DFT results

Q: What does r2SCAN+rVV10 give for orthorhombic BaCu₂P₄ [Fddd] (with the lattice vectors of BaAu₂P₄)?
A: The calculated smallest direct gap is 0.469 eV.